Calculations on a (001) slab of C54 titanium disilicide (10.6 Å film) with DFT-PBE yield a vacuum work function of 3.71 eV. In the lab, TiSi2 (Fddd) shows a work function of 3.95 eV.

Calculations on a (001) slab of cubic WGe (tungsten germanide) (space group P2<sub>1</sub>3, no. 198) (10.0 Å film) with DFT-PBE yield a vacuum work function of 4.35 eV.

With rev-vdW-DF2, we obtain for the (110) surface of IrCuAl2 (space group Cmme) (10.8 Å film) a vacuum work function of 4.96 eV.

Calculations on the (10-10) surface of Mg5Pb (space group P-62m) (9.6 Å film) with DFT-PBEsol yield a vacuum work function of 3.52 eV.

Calculations on a (10-10) slab of trigonal CSi<sub>2</sub> (space group P-3m1, no. 164) (8.3 Å film) with rev-vdW-DF2 yield a vacuum work function of 4.95 eV.

With revPBE, we obtain for a (100) slab of orthorhombic TiPtSi<sub>2</sub> (titanium platinum silicide) (space group Pmn2<sub>1</sub>, no. 31) (8.1 Å film) a vacuum work function of 4.32 eV.

Calculations on the (010) surface of WSiGe (space group Cmmm) (15.9 Å film) with DFT (LDA) yield a vacuum work function of 4.57 eV.

Calculations on a (010) slab of monoclinic PdNiSi<sub>2</sub> (palladium nickel silicide) (space group P2<sub>1</sub>/m, no. 11) (10.2 Å film) with DFT-r2SCAN yield a vacuum work function of 4.83 eV.